DFT results

SnSi2 (#119), (001)-plane biaxial strain: -1.5% by GFN1-xTB (tight binding) -> strain-induced change in total energy 3.354 meV/atom, average in-plane stress (tensile positive) -1.445 GPa
Ga3B2As4Sb (#160), (0001) in-plane biaxial strain of +2%, no out-of-plane cell relaxation by PBE -> strain-induced change in total energy 8.227 meV/atom, average in-plane stress (tensile positive) 3.038 GPa
VMo2Si6 (#69), (100)-plane biaxial strain: -1.5% by MACE-MPA-0 (machine-learned potential) -> strain-induced change in total energy 10.41 meV/atom, average in-plane stress (tensile positive) -8.520 GPa
TiNbAlC (P-6m2), +3% uniaxial strain along [0001], other dimensions held by PET-MAD-S 1.6 (machine-learned potential) -> strain-induced change in total energy 9.638 meV/atom, σ_uniaxial (tensile > 0) 7.200 GPa
Ni3Cu2Al5 (#123), uniaxial [110] strain of +3% by PBEsol (remark: doubtful) -> strain-induced change in total energy 5.768 meV/atom
In2Al2AsSb3 (Pmm2), +0.8% biaxial strain in the (100) plane by PET-OMAD-S (machine-learned potential) -> strain-induced change in total energy 1.081 meV/atom, average in-plane stress (tensile positive) 0.725 GPa
barium hexaboride (#221), (110) in-plane biaxial strain of -3.6%, no out-of-plane cell relaxation by PET-OMAD-S+D3(BJ) (machine-learned potential) -> strain-induced change in total energy 35.40 meV/atom, average in-plane stress (tensile positive) -15.92 GPa
PbGeCSi (#156), (0001)-plane biaxial strain: -2.4% by PBE (remark: doubtful: it includes the strain energy of another functional's geometry) -> strain-induced change in total energy 40.79 meV/atom
NbW3Se8 (#44), uniaxial [001] strain of -3% by PBE+D3(BJ) -> strain-induced change in total energy 10.94 meV/atom, σ_uniaxial (tensile > 0) -5.862 GPa
Cd7S3Se2Te2 (Imm2), +1% biaxial strain in the (010) plane by SevenNet-l3i5 (machine-learned potential) -> strain-induced change in total energy 1.256 meV/atom, average in-plane stress (tensile positive) 0.674 GPa
ordered W0.5Mo0.5O3, sheet, biaxial in-plane strain ε = +1.5% by PBE -> strain-induced change in total energy 6.695 meV/atom, average in-plane stress σ2D (+ tensile, − compressive) 4.199 N/m
TiWO5 (#31), (001)-plane biaxial strain: +0.5% by PBEsol -> strain-induced change in total energy 0.465 meV/atom, average in-plane stress (tensile positive) 1.416 GPa
ordered Ga0.25In0.75Sb (#38), under uniaxial strain of +3.6% in the [010] direction, other dimensions fixed by PBEsol -> strain-induced change in total energy 9.916 meV/atom, σ_uniaxial (tensile > 0) 2.609 GPa
BaSrTi2O6 (R3m), -2.4% biaxial strain in the (0001) plane, other dimensions held by rigid-ion Morse (force field) (remark: doubtful) -> strain-induced change in total energy 19.99 meV/atom, average in-plane stress (tensile positive) -11.36 GPa
Ba4SbNbS8 (#12), uniaxial [010] strain of +1.2% by SevenNet-l3i5 (machine-learned potential) -> strain-induced change in total energy 0.666 meV/atom, σ_uniaxial (tensile > 0) 0.611 GPa
Pt10GaAlP2 (#47), under uniaxial strain of +3% in the [100] direction, other dimensions fixed by SevenNet-0 (machine-learned potential) -> strain-induced change in total energy 10.29 meV/atom, σ_uniaxial (tensile > 0) 6.839 GPa
WTi2SnS8 (#12), under uniaxial strain of +2% in the [001] direction, other dimensions fixed by PET-MAD-S 1.6 (machine-learned potential) -> strain-induced change in total energy 1.756 meV/atom, σ_uniaxial (tensile > 0) 0.995 GPa
HfVO4 (#65), (001)-plane biaxial strain: -1.5% by PBEsol (remark: doubtful) -> strain-induced change in total energy 5.582 meV/atom
BiIn3O6 (#146), (11-20)-plane biaxial strain: -2% by PBEsol -> strain-induced change in total energy 7.074 meV/atom, average in-plane stress (tensile positive) -4.042 GPa
CdMgGa4O8 (#216), (001)-plane biaxial strain: +2% by PBEsol -> strain-induced change in total energy 4.327 meV/atom, average in-plane stress (tensile positive) 3.240 GPa
Yb2SO (P4/mmm), +2% biaxial strain in the (001) plane by PBE (remark: 4f levels left out) -> strain-induced change in total energy 8.519 meV/atom, average in-plane stress (tensile positive) 3.587 GPa
ordered W0.25Mo0.75Te2 (#44), uniaxial [100] strain of -0.75% by rev-vdW-DF2 -> strain-induced change in total energy 0.571 meV/atom, σ_uniaxial (tensile > 0) -0.917 GPa
tungsten sulfoselenide (#8), (001)-plane biaxial strain: +1% by PET-OMAD-S+D3(BJ) (machine-learned potential) -> strain-induced change in total energy 3.062 meV/atom, average in-plane stress (tensile positive) 2.768 GPa
Sn4PbGe3 (#6), sheared by +0.75% between the [010] and [001] axes by GFN1-xTB (tight binding) -> strain-induced change in total energy 0.080 meV/atom, shearing stress (τ) 0.109 GPa